Formula & Case & Functional & Remark & Energy of reactive adsorption from the gas phase, negative for exothermic adsorption [eV] \\
\hline
CF$_{2}$ on an AlN(0001) slab with 75% as many F as top Al atoms & coverage 1.00 per nm², reacted: split into C (on Al and N) and 2 × F (on Al), 2 C-F bonds opened & rev-vdW-DF2//r2SCAN+rVV10 & not checked against measurements; the slab has an unscreened polarization field; other products may be lower & -4.34 \\
hexafluorobutadiene adsorbed on GaN(0001), with OH on three in four of the top Ga atoms and H2O on the rest & coverage 0.95 per nm², reacted: split into C4H2OF5 (with H2O from the surface, on O) and F (on Ga), 1 C-F bond opened & ωB97M-V//r2SCAN+rVV10 & not checked against measurements; the slab has an unscreened polarization field; the surface is metastable, as it has a lower form; other products may be lower & -2.92 \\
SiMe3(NHSiMe3) adsorbed on bare monoclinic HfO2(001) & coverage 0.95 per nm², reacted: split into SiC3H10N (on Hf) and SiC3H9 (on O), 1 Si-N bond opened & RPBE-D3//r2SCAN+rVV10 & not checked against measurements; the surface is metastable, as it has a lower form; other products may be lower & -2.39 \\
acetylacetone (enol) adsorbed on bare 4H-SiC(11-20) & coverage 0.93 per nm², reacted: split into C5H7O2 (on C and Si) and H (on C), 1 O-H bond opened and 1 C-C bond formed & ωB97M-V//r2SCAN+rVV10 & the same calculation in r2SCAN+rVV10 missed its lab check; other products may be lower & -5.64 \\
hexafluorobutadiene adsorbed on bare β-Si3N4(0001) & coverage 0.67 per nm², reacted: split into C2F3 (on N and Si), C2F2 (on N and Si) and F (on Si), 1 C-C and 1 C-F bonds opened & r2SCAN+rVV10 & not checked against measurements; the surface is metastable, as it has a lower form; other products may be lower & -7.96 \\
F$_{2}$ + clean bixbyite In$_{2}$O$_{3}$(111) system & coverage 0.56 per nm², reacted: split into 2 × F (on In), 1 F-F bond opened & rev-vdW-DF2//r2SCAN+rVV10 & not checked against measurements; other products may be lower & -3.61 \\
α-cristobalite SiO$_{2}$(101) with 4.9 Si-H per nm² and adsorbed NH$_{2}$ & coverage 0.61 per nm², reacted: its N on 1 Si, H came loose from the slab, and in the surface 1 Si-H bond opened & HSE06-D3//r2SCAN+rVV10 & not checked against measurements; other products may be lower & -0.92 \\
GaMe3 adsorbed on fluorinated α-Al2O3(0001), with 5.1 terminal F and 5.1 bridging F per nm² & coverage 0.73 per nm², reacted: split into GaC2H6 (on F) and CH3 (on Al), 1 Ga-C bond opened & ωB97M-V//r2SCAN+rVV10 & not checked against measurements; other products may be lower & -1.82 \\
H$_{2}$O$_{2}$ adsorbed on the bare (110) facet of Ta & coverage 0.81 per nm², reacted: split into 2 × OH (on Ta), 1 O-O bond opened & r2SCAN+rVV10 in VASP & this method missed its lab check & -8.32 \\
trimethylgallium, Ga(CH3)3, on bare Au(111) & coverage 0.86 per nm², reacted: split into GaC2H6 (on Au) and CH3 (on Au), 1 Ga-C bond opened & vdW-DF2 & the same calculation in r2SCAN+rVV10 missed its lab check; the product may have another structure in this method; the real surface's reconstruction is left out; other products may be lower & -0.78 \\